Computed values

Calculations on rhombohedral YSc2GaN4 in R-3m (ordering with R-3m symmetry, 40% of pairs unlike) with SevenNet-l3i5 (machine-learned potential) yield a relative energy taking the R3m atomic ordering with 20% unlike-species pairs as zero of 14.23 meV atom⁻¹. Calculations on rhombohedral Y2ScAlN4 in R3m (ordering with R3m symmetry, 10% of pairs unlike) with PET-OMat-S+D3(BJ) (machine-learned potential) yield a relative energy taking the R3m atomic ordering with 20% unlike-species pairs as zero of 13.97 meV atom⁻¹.